Calculated properties

Zr₃SeS₂H₃Cl₃ (Cm) was studied in LDA (remark: doubtful: it includes the strain energy of another functional's geometry), where its alloy formation enthalpy from the R3m parent compounds ZrSHCl and ZrSeHCl equals 0.472 meV per atom. Zr3Se2SH3Cl3 (Cm) was studied in r2SCAN (remark: doubtful: it includes the strain energy of another functional's geometry), where its alloy formation enthalpy from the R3m parent compounds ZrSHCl and ZrSeHCl equals -0.136 meV per atom.